{"formula": "Na3V2MnO6", "sg": "P-1", "xc": "PBE+U", "a-axis length [angstrom]": 3.026, "b-axis length [angstrom]": 6.469, "lattice parameter c [angstrom]": 7.227}
{"formula": "Ir5Au", "sg": "Cmmm", "case": "+2% biaxial strain in the (100) plane", "xc": "r²SCAN", "a-axis length [angstrom]": 3.816, "b-axis length [angstrom]": 12.02, "lattice parameter c [angstrom]": 3.958, "crystal density [g/cm³]": 21.19, "mean nearest-neighbour (NN) spacing [angstrom]": 2.688, "smallest first-neighbour distance of gold [angstrom]": 2.749}
{"formula": "cadmium nitride CdN₃", "sg": "P2₁/c", "case": "P = 12 GPa", "xc": "HSE06+D3", "a-axis length [angstrom]": 3.090, "b-axis length [angstrom]": 11.52, "lattice parameter c [angstrom]": 5.903, "crystal density [g/cm³]": 5.191, "mean nearest-neighbour (NN) spacing [angstrom]": 1.434, "smallest first-neighbour distance of cadmium [angstrom]": 2.262}
{"formula": "Ag₃GeS₄", "sg": "Pmn2₁", "xc": "r²SCAN", "a-axis length [angstrom]": 7.781, "b-axis length [angstrom]": 6.883, "lattice parameter c [angstrom]": 6.653, "crystal density [g/cm³]": 4.889, "mean nearest-neighbour (NN) spacing [angstrom]": 2.332, "smallest first-neighbour distance of germanium [angstrom]": 2.229}
{"formula": "zirconium tantalum molybdenum sulfide ZrTaMo₂S₈", "sg": "Pmm2", "case": "+2% (010) biaxial strain", "xc": "r2SCAN+rVV10", "a-axis length [angstrom]": 3.367, "b-axis length [angstrom]": 12.17, "lattice parameter c [angstrom]": 5.885, "crystal density [g/cm³]": 4.963, "mean nearest-neighbour (NN) spacing [angstrom]": 2.454, "smallest first-neighbour distance of zirconium [angstrom]": 2.526}
{"formula": "GaIn₃P₃As", "sg": "P3m1", "xc": "r²SCAN", "a-axis length [angstrom]": 4.122, "lattice parameter c [angstrom]": 13.62, "crystal density [g/cm³]": 4.824, "mean nearest-neighbour (NN) spacing [angstrom]": 2.498}
{"formula": "cesium yttrium manganese chloride CsYMnCl₆", "sg": "P312", "xc": "HSE06", "a-axis length [angstrom]": 6.812, "lattice parameter c [angstrom]": 7.759, "crystal density [g/cm³]": 2.606, "mean nearest-neighbour (NN) spacing [angstrom]": 2.676}
{"formula": "LaAuGa2Al4", "sg": "P4/mmm", "xc": "PBEsol", "a-axis length [angstrom]": 4.350, "lattice parameter c [angstrom]": 8.071, "crystal density [g/cm³]": 6.340, "mean nearest-neighbour (NN) spacing [angstrom]": 2.637}